Simulation summary

a-InGaZnO4, In atom (bonded to 6 O; 2.48 Å from the defect) at interstitial H (charge +1; as a hydroxyl; nearest metals Ga at 2.4 Å, In at 2.5 Å, In at 2.7 Å, In at 2.9 Å and In at 3.0 Å); r²SCAN (remark: such values missed their lab check, which had only other elements; a learned potential made the glass); ¹¹⁵In NQCC (C_Q) 176 MHz; EFG asymmetry parameter η 0.54